r2SCAN gives GeSiO4 (P21) a lattice constant a of 4.951 Å, a lattice constant b of 8.370 Å, a lattice constant c of 5.095 Å, a density of 2.962 g/cm³, a mean distance to the nearest neighbour of 1.632 Å and a β of the conventional cell of 119.0 °.
PBEsol gives InScN2 (P4/mmm) a theoretical smallest direct gap of 0.914 eV.
PBEsol predicts that LiAg3O2 (Ibam) (+2.25% biaxial strain in the (001) plane, other dimensions held) has a mean distance to the nearest neighbour of 2.087 Å, a shortest distance from Ag to its first shell of neighbours of 2.115 Å and a longest distance from Ag to its first shell of neighbours of 2.127 Å.
LDA predicts that TiWMoAl (F-43m) has a density of states within about 0.2 eV of the Fermi level of 0.999 states/eV per atom and a mean Fermi velocity of 2.614 10⁵ m/s.